crystal & system & method & remark & result \\
\hline
gas-phase SiCl(OSiH$_{3}$) fragmentation yielding SiCl and SiH$_{3}$O & - & ωB97M-V//ωB97X-D3(BJ) & not checked against measurements & bond dissociation energy at 0 K 5.52 eV \\
CCHC(CC)CHCHCC adsorbed on O-precovered Ru(0001) with 7.9 O atoms per nm² & 1.02 nm² cell & rev-vdW-DF2 & this method missed its lab check on clean surfaces & formation energy (against CH4(g) and H2(g)) 12.94 eV; change in adsorption energy from the clean surface (positive if weaker) 3.08 eV \\